First-principles data

InGaZnO4 in a low-density amorphous state at 4.75 g/cm³, In atom (bonded to 5 O; 3.95 Å from the defect) at an O vacancy holding two H (charge 0; as two H on metals; the missing O was bonded to 1 In and 3 Zn; nearest metals Zn at 1.9 Å, In at 2.0 Å, Zn at 2.1 Å, Zn at 2.9 Å and Zn at 3.1 Å) by r2SCAN (remark: not checked against measurements; a learned potential made the glass; with the core hole its sign may differ) => In 1s XPS binding energy shift (initial-state approximation) referenced to the mean of all In sites in the defect-free film 0.15 eV, initial-state contribution to the In 1s binding energy shift, referenced to the same atom with no defect present -0.11 eV